{"formula": "zinc-blende GeSi", "case": "carbon substituting for silicon (C_Si), ordered model, neutral, 1e20 defects/cm³", "xc": "PBEsol (partly with r2SCAN force constants) + T-matrix and Boltzmann transport", "remark": "the same calculation in r2SCAN missed its lab check; the real, disordered material conducts heat much less well", "mean phonon-defect scattering rate at 0.5 THz (mass perturbation only) [ns⁻¹]": 0.00058, "mean phonon-defect scattering rate at 1 THz (mass perturbation only) [ns⁻¹]": 0.0098, "mean phonon-defect scattering rate at 1.5 THz (mass perturbation only) [ns⁻¹]": 0.056, "mean phonon-defect scattering rate at 2 THz (mass perturbation only) [ns⁻¹]": 0.27, "mean phonon-defect scattering rate at 3 THz (mass perturbation only) [ns⁻¹]": 3.2, "mean phonon-defect scattering rate at 4 THz (mass perturbation only) [ns⁻¹]": 3.2}
{"formula": "otherwise clean GaAs(001)-c(4×4)α", "case": "reaction H* → H(g) (desorption of a radical) at a surface Ga atom, a neighbouring As bears nothing, the dimer is the middle one of its block, 1.28 nm² cell", "xc": "r2SCAN+rVV10", "length of the Ga-H bond before it breaks [Å]": 1.55}